Calculated properties

PBEsol on HSE06 geometries gives Zr_La–N_O in A-La2O3 (charge +1, spin 1/2, on the O site with 6 La at a mean 2.73 Å, about C1 symmetry, nucleus: La with 6 O at 2.36 to 2.81 Å and 1 N at 2.64 Å, 2.64 Å from the atom with the most spin) (remark: this charge is never the stable one; the isotropic part lacks core polarization) an A_iso(¹³⁹La) of 106 MHz and a ¹³⁹La dipolar hyperfine term A_dip (A∥ = A_iso + 2A_dip) of 43.8 MHz.